Computed values

| Compound | Space group | System | Functional | Remark | Result |
|---|---|---|---|---|---|
| 6H-BaFeO3 | P63/mmc | Pb substituting for Fe (site 2 of 2), 1 in 6 | PBEsol | - | mean density of states in a window of roughly ±0.4 eV centred on E_F 0.290 states/eV per atom; spin polarization ratio near the Fermi energy -48.14 %; total spin moment m_s of the cell 15.98 μB; highest spin moment of any atom 3.400 μB |
| Ga2Cu3Au6 | P-1, No. 2 | - | TM | - | mean density of states in a window of roughly ±0.4 eV centred on E_F 0.290 states/eV per atom |
| Cs2GeI4 | I4/mmm, No. 139 | (100) surface plane, t_film = 14.5 Å | HSE06 | - | computed energy band gap 1.58 eV |
| La4PbGeI4 | C2/m | - | PBE0 | doubtful: it includes the strain energy of another functional's geometry | mixing enthalpy with respect to R-3m La2PbI2 and R-3m La2GeI2 7.492 meV per atom |
| Al4Zn4Ag3 | P-1, No. 2 | (100) surface plane, t_film = 14.1 Å | PBEsol | - | mean density of states in a window of roughly ±0.2 eV centred on E_F 0.299 states/eV per atom |
| Ga5Ti2 | P4/mbm, No. 127 | neutral Ti-on-Ga antisite defect (Ti_{Ga}) (site 1 of 2), gallium-rich, 42 atoms/cell | PET-OMat-S (machine-learned potential) | - | defect formation energy 2.45 eV |
| Ga2CuAsTe2 | I-4m2, No. 119 | (100) surface plane, t_film = 10.4 Å | r2SCAN+rVV10+SOC | doubtful: it includes the strain energy of another functional's geometry | specific surface energy 0.65 J/m^2 |
| LuRb3P2O8 | P-3m1, No. 164 | - | DD-RSH-CAM | - | computed widest gap in the density of states around E_F 9.119 eV; computed HOMO-LUMO gap 9.119 eV |
| Co2Mo | P6_3/mmc, No. 194 | (10-10) surface plane, t_film = 4.0 Å | PBEsol | - | mean density of states in a window of roughly ±0.2 eV centred on E_F 1.228 states/eV per atom; spin polarization ratio near the Fermi energy -4.83 %; highest spin moment of any atom 1.056 μB |
| Sn3GaCo2 | Fmm2, No. 42 | - | r²SCAN | - | mean density of states in a window of roughly ±0.4 eV centred on E_F 0.625 states/eV per atom |
| Rh2BaP2 | I4/mmm, No. 139 | Ir on the Rh site (Ir_{Rh}), substituted fraction x = 1/10 | rev-vdW-DF2 | doubtful: it includes the strain energy of another functional's geometry | ΔE_sub 0.29 eV |
| Ni7Pt4Fe | P-1, No. 2 | - | EAM (force field) | - | lowest zone-center optical phonon frequency (negative if imaginary) 72.84 cm⁻¹ |
| TiGe | Cmcm, No. 63 | (001) surface plane, t_film = 12.8 Å | vdW-DF2 | doubtful: it includes the strain energy of another functional's geometry | specific surface energy 0.94 J/m^2 |
| VHf2C3 | P-3m1, No. 164 | (10-10) surface plane, t_film = 8.2 Å | v2-sregTM | - | computed energy band gap 0.00 eV |
| Zn2AgSc | Fm-3m, No. 225 | neutral Ag vacancy defect (Vac_{Ag}), supercell of 32 atoms | r2SCAN+SOC | - | mean density of states in a window of roughly ±0.4 eV centred on E_F 0.415 states/eV per atom |
| BiCuCaBaO5 | P4mm, No. 99 | La on the Ca site (La_{Ca}), substituted fraction x = 1/4 | PBEsol+DMFT | - | max. long-lived d moment (PM state) 0.025 μB; highest instantaneous on-site magnetic moment of the d electrons 0.367 μB |